According to DFT-r2SCAN, iron tetraphosphide (FeP₄) [C2/c] has a conduction-band effective mass of 1.10 m_0.
At the r2SCAN+rVV10 level, C₃H₁₀HgI₃N [P2₁/c] shows a conduction-band effective mass of 0.57 m_0.
According to DFT-r2SCAN, BaZrO3 [Imma] has a conduction-band effective mass of 0.56 m_0.
According to r2SCAN+rVV10, Bi2 Te6 Tl3 Tm1 [C2/m] has a conduction-band effective mass of 0.26 m_0.
According to r2SCAN+rVV10, As1 Cu1 O4 [C2/m] has a conduction-band effective mass of 5.50 m_0.
At the DFT-r2SCAN level, Na2PmHoS4 [P2/m] shows a conduction-band effective mass of 0.58 m_0.
According to DFT-r2SCAN, Li3 Mg2 S6 Sb1 [C2/m] has a conduction-band effective mass of 0.89 m_0.
According to r2SCAN+U, KCrMo2O8 [P-3m1] has a conduction-band effective mass of 2.30 m_0.
According to r2SCAN+rVV10, Cl4 Cu1 Li1 [P2₁/c] has a conduction-band effective mass of 1.60 m_0.
At the r2SCAN+rVV10 level, C₅H₁₄N₂O₇Se₂V [P2₁] shows a conduction-band effective mass of 41.00 m_0.
According to r2SCAN+rVV10, BaSiSe3 [C2/m] has a conduction-band effective mass of 0.88 m_0.
According to DFT-r2SCAN, La1 O6 Pd1 Sb1 [P312] has a conduction-band effective mass of 2.40 m_0.
At the r2SCAN+rVV10 level, Cl8 K1 Os1 Tl2 [P2/m] shows a conduction-band effective mass of 5.60 m_0.
According to DFT-r2SCAN, Al1 Bi2 Cu1 S5 [Cmc2₁] has a conduction-band effective mass of 0.90 m_0.
According to r2SCAN+rVV10, C12H16FNO4 [P-1] has a conduction-band effective mass of 13.00 m_0.
At the r2SCAN+rVV10 level, C₁₃H₉CdNO₄ [C2/c] shows a conduction-band effective mass of 13.00 m_0.
At the r2SCAN+U level, Fe3O2F4 [Pm] shows a conduction-band effective mass of 31.00 m_0.
At the r2SCAN+rVV10 level, C₅H₁₂ClNO [P2₁/c] shows a conduction-band effective mass of 3.30 m_0.
According to r2SCAN+rVV10, RbBr2Cl [R3m] has a conduction-band effective mass of 1.20 m_0.
At the DFT-r2SCAN level, NaTl3(SeO4)2 [P-3m1] shows a conduction-band effective mass of 0.54 m_0.
According to r2SCAN+rVV10, Ba2 Ca3 Sb4 [P2₁/c] has a conduction-band effective mass of 2.90 m_0.
At the r2SCAN+rVV10 level, α-NH₄B₅O₆(OH)₄·2H₂O shows a conduction-band effective mass of 0.60 m_0.
According to r2SCAN+U, Ca1 O4 V2 [P2₁/c] has a conduction-band effective mass of 9.60 m_0.
At the r2SCAN+U+rVV10 level, KNaMn2Cl6 [C2/c] shows a conduction-band effective mass of 0.63 m_0.